With r2SCAN, we obtain for In₁₁S₁₆ (No. 115) a worst-axis ρ0λ of 93.5 ×10⁻¹⁶ Ω m².
Calculations on YbCuW₂O₈ (No. 13) with r2SCAN yield a worst-axis ρ0λ of 185 ×10⁻¹⁶ Ω m² and a spin polarization P of the electric current of -100 %.
Calculations on La₅MgTe₈ (No. 82) with r2SCAN+rVV10 yield a worst-axis ρ0λ of 71.3 ×10⁻¹⁶ Ω m².
With r2SCAN, we obtain for Sc₃Mg₂Cu₂ (No. 65) a worst-axis ρ0λ of 23.9 ×10⁻¹⁶ Ω m² and a spin polarization P of the electric current of -6 %.